First-principles data

a collision-limit estimate on PBE0-D3(BJ) gives the gas-phase reaction Te(SiH3)Cl → TeCl + SiH3 (remark: not checked against measurements; spin-orbit coupling is treated only roughly) a log10 of an upper bound on the high-pressure rate constant in s⁻¹ at 200 °C of -9.7, a log10 of an upper bound on the high-pressure rate constant in s⁻¹ at 300 °C of -5.1 and a log10 of an upper bound on the high-pressure rate constant in s⁻¹ at 400 °C of -1.8.
a collision-limit estimate on r2SCAN-D4//PBE0-D3(BJ) predicts that the gas-phase reaction Ge(NMe2)3(OH) → Ge(NMe2)3 + OH (remark: not checked against measurements) has a log10 of an upper bound on the high-pressure rate constant in s⁻¹ at 200 °C of -25.9, a log10 of an upper bound on the high-pressure rate constant in s⁻¹ at 300 °C of -18.2 and a log10 of an upper bound on the high-pressure rate constant in s⁻¹ at 400 °C of -12.9.
a collision-limit estimate on PBE0-D3(BJ) gives the gas-phase reaction V(O)H3 → V(O)H2 + H (remark: not checked against measurements) a log10 of an upper bound on the high-pressure rate constant in s⁻¹ at 200 °C of -4.2, a log10 of an upper bound on the high-pressure rate constant in s⁻¹ at 300 °C of -0.4 and a log10 of an upper bound on the high-pressure rate constant in s⁻¹ at 400 °C of 2.2.
a collision-limit estimate on ωB97M-V//PBE0-D3(BJ) predicts that the gas-phase reaction SiF3(NEtMe) → SiF3 + NEtMe (remark: not checked against measurements) has a log10 of an upper bound on the high-pressure rate constant in s⁻¹ at 200 °C of -29.5, a log10 of an upper bound on the high-pressure rate constant in s⁻¹ at 300 °C of -21.0 and a log10 of an upper bound on the high-pressure rate constant in s⁻¹ at 400 °C of -15.0.
a collision-limit estimate on r2SCAN-D4//PBE0-D3(BJ) predicts that the gas-phase reaction SnMe2F2 → SnMeF2 + Me (remark: not checked against measurements) has a log10 of an upper bound on the high-pressure rate constant in s⁻¹ at 200 °C of -10.1, a log10 of an upper bound on the high-pressure rate constant in s⁻¹ at 300 °C of -5.1 and a log10 of an upper bound on the high-pressure rate constant in s⁻¹ at 400 °C of -1.6.
a collision-limit estimate on ωB97M-V//PBE0-D3(BJ) gives the gas-phase reaction GaEt3(OMe2) → GaEt3 + Me2O (remark: not checked against measurements) a log10 of an upper bound on the high-pressure rate constant in s⁻¹ at 200 °C of 12.0 and a log10 of an upper bound on the high-pressure rate constant in s⁻¹ at 300 °C of 12.9.
a collision-limit estimate on PBE0-D3(BJ) gives the gas-phase reaction [In(NMe2)]2 → 2 In(NMe2) (remark: not checked against measurements) a log10 of an upper bound on the high-pressure rate constant in s⁻¹ at 200 °C of 6.4, a log10 of an upper bound on the high-pressure rate constant in s⁻¹ at 300 °C of 8.5 and a log10 of an upper bound on the high-pressure rate constant in s⁻¹ at 400 °C of 9.9.
a collision-limit estimate on r2SCAN-D4//PBE0-D3(BJ) gives the gas-phase reaction PdCp2 → PdCp + Cp (remark: not checked against measurements; a ground state's spin is unsure; a structure keeps a stray imaginary mode) a log10 of an upper bound on the high-pressure rate constant in s⁻¹ at 200 °C of -9.7, a log10 of an upper bound on the high-pressure rate constant in s⁻¹ at 300 °C of -4.5 and a log10 of an upper bound on the high-pressure rate constant in s⁻¹ at 400 °C of -0.9.